{"compound": "Fe2RhIr6", "space_group": "P-1", "method": "r²SCAN", "avg. Bader charge (Fe) [e]": 0.77, "avg. Bader charge (Rh) [e]": 0.00, "avg. Bader charge (Ir) [e]": -0.26}